Computed values

the Ti-Zn compound TiZn15 (P-6m2) was studied in DFT (r2SCAN), where its unscreened Drude plasma energy equals 4.80 eV, its lowest principal unscreened plasma frequency equals 3.80 eV, its lowest-energy plasmon equals 13.70 eV, its plasmonic FOM (−Re ε/Im ε) at 633 nm equals 0.49, its percentage of solar radiation absorbed by an opaque slab equals 25 % and its T_lum (film thickness 10 nm) equals 10 %. the Mg-Rh-Pd compound Mg5RhPd4 (P4/mmm) was studied in DFT (r2SCAN), where its unscreened Drude plasma energy equals 5.42 eV, its lowest principal unscreened plasma frequency equals 4.93 eV, its lowest-energy plasmon equals 14.90 eV, its plasmonic FOM (−Re ε/Im ε) at 633 nm equals 0.93, its percentage of solar radiation absorbed by an opaque slab equals 29 % and its T_lum (film thickness 10 nm) equals 36 %. Within DFT (r2SCAN), HfRhSi2 (Pnma) is found to have an unscreened Drude plasma energy of 2.86 eV, a lowest principal unscreened plasma frequency of 1.79 eV, a lowest-energy plasmon of 20.51 eV, a percentage of solar radiation absorbed by an opaque slab of 50 %, a T_lum (film thickness 10 nm) of 17 % and a width of the hyperbolic region of 0.00 eV. Within DFT (r2SCAN), the Er-Au compound ErAu (Cmcm) is found to have an unscreened Drude plasma energy of 4.08 eV, a lowest principal unscreened plasma frequency of 3.78 eV, a lowest-energy plasmon of 13.53 eV, a plasmonic FOM (−Re ε/Im ε) at 633 nm of 0.67, a percentage of solar radiation absorbed by an opaque slab of 35 % and a T_lum (film thickness 10 nm) of 33 %. Within DFT (r2SCAN), the La-Pd-Sn compound LaPd2Sn2 (P4/nmm) is found to have an unscreened Drude plasma energy of 4.70 eV, a lowest principal unscreened plasma frequency of 3.80 eV, a lowest-energy plasmon of 12.29 eV, a plasmonic FOM (−Re ε/Im ε) at 633 nm of 0.48, a percentage of solar radiation absorbed by an opaque slab of 42 % and a T_lum (film thickness 10 nm) of 42 %. Within DFT (r2SCAN), WPd8 (I4/mmm) is found to have an unscreened Drude plasma energy of 4.45 eV, a lowest principal unscreened plasma frequency of 4.35 eV, a lowest-energy plasmon of 8.52 eV, a plasmonic FOM (−Re ε/Im ε) at 633 nm of 0.27, a percentage of solar radiation absorbed by an opaque slab of 31 % and a T_lum (film thickness 10 nm) of 11 %. the Ni-Rh-Sn compound NiRh2Sn4 (R-3m) was studied in DFT (r2SCAN), where its unscreened Drude plasma energy equals 5.37 eV, its lowest principal unscreened plasma frequency equals 3.40 eV, its lowest-energy plasmon equals 15.00 eV, its percentage of solar radiation absorbed by an opaque slab equals 40 %, its T_lum (film thickness 10 nm) equals 27 % and its width of the hyperbolic region equals 0.00 eV. the La-Pt-Zn-Ga compound La2PtZn4Ga3 (P-4m2) was studied in DFT (r2SCAN), where its unscreened Drude plasma energy equals 4.31 eV, its lowest principal unscreened plasma frequency equals 4.18 eV, its lowest-energy plasmon equals 12.96 eV, its plasmonic FOM (−Re ε/Im ε) at 633 nm equals 0.15, its percentage of solar radiation absorbed by an opaque slab equals 38 % and its T_lum (film thickness 10 nm) equals 23 %.